Simulation summary

DFT-r2SCAN gives a neutral Zn interstitial in SrZnSbF in P4/nmm (32-atom cell) a largest shift of a host atom of 0.613 Å.